DFT results

formula  space group  method  in-plane strain for the best simple epitaxial match to the silicon (001) substrate [%]
Y2TiSnO7  Imma  r2SCAN meta-GGA  6.3
LiSi2N3  Cmc2_1  r2SCAN+rVV10  13.9